* Ag4SeTe in Pc: PET-MAD-S 1.6 (machine-learned potential) (remark: doubtful) bulk modulus K 60 GPa